First-principles data

Fe2CoPdNi4 (Pmma), superlattice period 2 + 2 by EAM (force field) → G_Hill 56.46 GPa, polycrystalline Young's modulus (Hill) 150.7 GPa, Poisson's ratio (Hill) 0.334, longitudinal wave velocity of the polycrystalline aggregate 4.998 km/s, polycrystalline transverse sound velocity 2.494 km/s, elastic-constant Debye temperature T_D 366.9 K
Ni2Pd3Au (Cmmm) by EAM (force field) → G_Hill 45.88 GPa, polycrystalline Young's modulus (Hill) 126.0 GPa, highest Gamma-point phonon wavenumber of the calculated cell 219.5 cm-1, Poisson's ratio (Hill) 0.374, longitudinal wave velocity of the polycrystalline aggregate 4.273 km/s, polycrystalline transverse sound velocity 1.920 km/s
Ag2ScInS4 (P2221), superlattice period 2 + 2 by PET-MAD-S 1.6 (machine-learned potential) → G_Hill 9.06 GPa, polycrystalline Young's modulus (Hill) 25.74 GPa, Poisson's ratio (Hill) 0.421, longitudinal wave velocity of the polycrystalline aggregate 3.934 km/s, polycrystalline transverse sound velocity 1.453 km/s, elastic-constant Debye temperature T_D 169.4 K
AlGaS2Te (Imm2), superlattice period 1 + 1 by DFT (PBEsol) → G_Hill 20.03 GPa, polycrystalline Young's modulus (Hill) 48.45 GPa, highest Gamma-point phonon wavenumber of the calculated cell 457.2 cm-1, median ħω of optical transitions 5.165 eV, Poisson's ratio (Hill) 0.209, longitudinal wave velocity of the polycrystalline aggregate 3.770 km/s
Ba3SrCa4Si4 (Pm) by PET-OMat-S (machine-learned potential) → G_Hill 19.26 GPa, polycrystalline Young's modulus (Hill) 48.12 GPa, highest Gamma-point phonon wavenumber of the calculated cell 220.8 cm-1, Poisson's ratio (Hill) 0.249, longitudinal wave velocity of the polycrystalline aggregate 4.186 km/s, polycrystalline transverse sound velocity 2.419 km/s
MoWV8 (P4/m), superlattice period 1 + 1 by MACE-MPA-0 (machine-learned potential) → G_Hill 46.15 GPa, polycrystalline Young's modulus (Hill) 128.9 GPa, Poisson's ratio (Hill) 0.396, longitudinal wave velocity of the polycrystalline aggregate 5.724 km/s, polycrystalline transverse sound velocity 2.372 km/s, elastic-constant Debye temperature T_D 332.2 K
Ag4Si2TeSSe4 (Cm), superlattice period 1 + 1 by SevenNet-0+D3(BJ) (machine-learned potential) → G_Hill 8.87 GPa, polycrystalline Young's modulus (Hill) 24.76 GPa, highest Gamma-point phonon wavenumber of the calculated cell 432.3 cm-1, Poisson's ratio (Hill) 0.396, longitudinal wave velocity of the polycrystalline aggregate 3.015 km/s, polycrystalline transverse sound velocity 1.253 km/s
TaNbPd6 (Pmm2), 1 + 1 superlattice by MACE-MPA-0 (machine-learned potential) → G_Hill 75.22 GPa, polycrystalline Young's modulus (Hill) 199.5 GPa, highest Gamma-point phonon wavenumber of the calculated cell 194.2 cm-1, Poisson's ratio (Hill) 0.326, longitudinal wave velocity of the polycrystalline aggregate 4.904 km/s, polycrystalline transverse sound velocity 2.492 km/s
Ba3Sr3Sn2O2 (R-3m), superlattice period 1 + 1 by MACE-MPA-0 (machine-learned potential) → G_Hill 30.92 GPa, polycrystalline Young's modulus (Hill) 75.49 GPa, Poisson's ratio (Hill) 0.221, longitudinal wave velocity of the polycrystalline aggregate 4.086 km/s, polycrystalline transverse sound velocity 2.446 km/s, elastic-constant Debye temperature T_D 258.3 K
Zr2CN (Pmmn), superlattice period 2 + 2 by PET-MAD-S 1.6 (machine-learned potential) → G_Hill 158.2 GPa, polycrystalline Young's modulus (Hill) 381.9 GPa, Poisson's ratio (Hill) 0.207, longitudinal wave velocity of the polycrystalline aggregate 7.898 km/s, polycrystalline transverse sound velocity 4.802 km/s, elastic-constant Debye temperature T_D 678.5 K
HfRh2As2 (P-3m1) by PET-OMat-S (machine-learned potential) → G_Hill 44.72 GPa, polycrystalline Young's modulus (Hill) 121.5 GPa, elastic constant C11 200.1 GPa, elastic constant C12 119.2 GPa, elastic constant C13 112.9 GPa, elastic constant C33 197.3 GPa
Mg2Cd2CoCu3 (P4mm), 1 + 1 superlattice by PET-OMat-S (machine-learned potential) → G_Hill 28.62 GPa, polycrystalline Young's modulus (Hill) 76.76 GPa, highest Gamma-point phonon wavenumber of the calculated cell 288.0 cm-1, Poisson's ratio (Hill) 0.341, longitudinal wave velocity of the polycrystalline aggregate 4.121 km/s, polycrystalline transverse sound velocity 2.023 km/s